Computed values

Within GGA-PBE, Cr2Br5 [C2/c] is found to have a mean distance from the Br site to its 2 nearest neighbours of 2.539 Å.